DFT results

r²SCAN+U run on Mg30ZnCrO32 (P4/mmm) finished: ab-plane effective electron mass = 3.0 m0, electron m* (∥ c) = 9.1 m0
DFT-r2SCAN run on Ca2Pt2InGe3 (Cm) finished: absorptive part ε2 of the interband dielectric function averaged from 800 to 2500 nm = 27
DFT-r2SCAN run on IrPdAgO₄ (Imma) finished: formation energy from the elements = -0.54 eV per atom
r²SCAN+U run on NpSrNaCl₆ (P3̄1c) finished: ΔE_hull = 73 meV atom⁻¹, mass density = 3.38 g/cm3
DFT-r2SCAN run on In₄Pd₅Sc (P4/mmm) finished: number of 5p electrons per indium atom in filled states = 2.1, occupied In 5p band centre relative to EF = -3.78 eV
r²SCAN+rVV10 run on TaAlS₄ (P2/m) finished: elastic modulus c11 = 138 GPa, elastic modulus c12 = 33.1 GPa, elastic modulus c13 = 9.3 GPa, elastic modulus c22 = 169 GPa, elastic modulus c23 = 9.8 GPa, elastic modulus c33 = 36.4 GPa
r²SCAN shifted to the HSE06 gap run on NbInCaO₅ (C2/c) finished: direct-transition absorption onset at α = 1 × 10⁴ cm⁻¹ = 4.71 eV, calculated absorption onset energy minus bandgap = 0.45 eV, direct-transition absorption onset at α = 10 × 10⁴ cm⁻¹ = 5.15 eV, linear absorption coefficient (direct transitions, 589 nm) = 0.00 per μm, theoretical maximum power conversion efficiency of a 0.5 μm thick solar cell from direct absorption = 0.0 %
DFT-r2SCAN run on AcSrON (P4/mmm) finished: ΔE_hull = 32 meV atom⁻¹, cohesive energy Ec = 5.34 eV per atom, mass density = 7.38 g/cm3, E_form (SOC) = -2.101 eV per atom
DFT-r2SCAN run on CuTmPr₂S₅ (Cmc2₁) finished: minimum Cu–S interatomic distance = 2.26 Å, minimum Tm–S interatomic distance = 2.59 Å, minimum Pr–S interatomic distance = 2.87 Å
DFT-r2SCAN run on Rb2Sr2WO6 (C2/m) finished: cell volume per atom = 18.6 Å3/atom
DFT-r2SCAN run on Ca2Pt4Zn3In (P-4m2) finished: magnitude of the In quadrupole coupling constant = 24.1 MHz, highest NQR transition frequency for In = 4.01 MHz
DFT-r2SCAN run on NiLa₂Si (R3m) finished: minimum Ni–Si interatomic distance = 2.40 Å, minimum La–Ni interatomic distance = 3.00 Å, minimum La–Si interatomic distance = 3.01 Å